DFT results

- Ge4SF6 (R3): LDA calculated minimum vertical band gap 2.960 eV